formula & case & functional & mean Born dynamical charge of Ce [e] & mean Born dynamical charge of Hf [e] & mean Born dynamical charge of O [e] \\
\hline
Ce-alloyed polar Pca2₁ HfO$_2$ with Ce on 6.25% of cation sites & (001) film, in-plane biaxial strain +3%, a single quasi-random Hf$_{30}$Ce$_2$O$_{64}$ configuration & r2SCAN+rVV10 & 5.42 & 5.23 & -2.62 \\